Within DFT-r2SCAN, a free-standing 0.44 nm thick (101) film of Al3Zr [I4/mmm] (D023 structure, 9 atomic layers, both faces Al-terminated and cut 0.49 Å above the next Al layer) (remark: the relaxation wasn't fully converged; magnetic here, unlike the bulk, perhaps spuriously) is found to have a relaxed interlayer spacing (layers 1 and 2 from the top) of 0.612 Å, a relaxed interlayer spacing (layers 2 and 3 from the top) of 0.131 Å and a relaxed interlayer spacing (layers 3 and 4 from the top) of 0.009 Å.